compound & symmetry & functional & lattice mismatch strain on Si(001) (best symmetry-preserving match) [%] & minimum coincidence cell area A$_{min}$ on Si(001) (misfit ≤ 2%) [Å²] & misfit strain ε on Si(001) (optimal simple match with symmetry preserved) [%] & ε$_{misfit}$ on Si(001) (best simple lattice match) [%] \\
\hline
Cu2Sb-type MnAlGe & P4/nmm & r²SCAN & 0.2 & 15 & 0.2 & 0.2 \\
MnCoAl & I4mm & r²SCAN & 9.2 & 74 & 9.2 & 9.2 \\